Simulation summary

With DD-RSH-CAM, we obtain for titanium on the silicon site (Ti$_\text{Si}$) in 4H-silicon carbide (space group P6$_3$mc, #186) (Wyckoff 2a site, 4-fold coordinated by C, mean neighbour distance 1.88 Å) (remark: this method missed its lab check on levels) a PL band width W(300 K) for hole capture by the -1 state of 0.50 eV.
With hybrid DFT (HSE06), we obtain for a magnesium interstitial (Mg$_\text{i}$) in ordered Sc$_{0.125}$Al$_{0.875}$N (space group Cm, #8) (ordered alloy) (remark: a lower state may be missing; the carriers may be the host's own; this method missed its lab check on levels) a PL band width W(300 K) for hole capture by the +1 state of 0.72 eV.
With hybrid DFT (HSE06), we obtain for rhodium on the hafnium site (Rh$_\text{Hf}$) in monoclinic hafnia an emission bandwidth at 300 K for electron capture by a center of charge 0 of 0.61 eV.
With hybrid DFT (HSE06), we obtain for ruthenium on the aluminum site (Ru$_\text{Al}$) in α-aluminum oxide a PL band width W(300 K) for hole capture by the -1 state of 0.76 eV.
Calculations on tantalum on the zirconium site (Ta$_\text{Zr}$) in ordered Hf$_{0.5}$Zr$_{0.5}$O$_2$ (space group P2$_1$, #4) (ordered alloy) with hybrid DFT (HSE06) (remark: this method missed its lab check on levels) yield a PL band width W(300 K) for hole capture by the 0 state of 0.65 eV.
Calculations on molybdenum on the gallium site (Mo$_\text{Ga}$) in ordered Ga$_{0.125}$Al$_{0.875}$N (space group Cm, #8) (ordered alloy) with hybrid DFT (HSE06) yield an emission bandwidth at 300 K for electron capture by a center of charge +2 of 0.65 eV.
Calculations on Ta on Ti's site in rutile TiO2 (space group P42/mnm) with hybrid DFT (HSE06) (remark: this method missed its lab check on levels) yield a PL band width W(300 K) for hole capture by the 0 state of 0.63 eV.
With DD-RSH-CAM, we obtain for a sodium interstitial (Na$_\text{i}$) in c-boron nitride (remark: the carriers may be the host's own; a lower state may be missing; this method missed its lab check on levels) a PL band width W(300 K) for hole capture by the 0 state of 0.91 eV.
With DD-RSH-CAM, we obtain for sulfur on the oxygen site (S$_\text{O}$) in sinoite (disilicon dinitride oxide) an emission bandwidth at 300 K for electron capture by a center of charge +1 of 0.72 eV.
Calculations on a magnesium interstitial (Mg$_\text{i}$) in beta-silicon nitride with hybrid DFT (HSE06) (remark: a lower state may be missing; this method missed its lab check on levels) yield a PL band width W(300 K) for hole capture by the +1 state of 0.62 eV.
With hybrid DFT (HSE06), we obtain for niobium on the gallium site (Nb$_\text{Ga}$) in alpha-gallium(III) nitride a PL band width W(300 K) for hole capture by the +1 state of 0.57 eV.
With hybrid DFT (HSE06), we obtain for ruthenium on the aluminum site (Ru$_\text{Al}$) in zinc blende aluminum arsenide an emission bandwidth at 300 K for electron capture by a center of charge +1 of 0.27 eV.